Computed values

PBEsol gives VSe in P63/mmc (remark: not the ground state) a lowest zone-center optical phonon frequency (negative if imaginary) of 143.3 1/cm.
rSCAN predicts that HfIrAu2 in P4/mmm has an average volume per atom of 17 A^3/atom.
r²SCAN predicts that CdB2GeO6 in R-3 (constrained to the MgB2GeO6 lattice) has a static dielectric constant of 8.
r²SCAN gives NbIrSi in F-43m (constrained to the NbIrGe lattice) a lowest zone-center optical phonon frequency (negative if imaginary) of 217.5 1/cm.